Calculated properties

Tl₂SeO₃ (thallium(I) selenite) (space group P-3m1) | r2SCAN meta-GGA | r2SCAN electronic dielectric constant: 4.50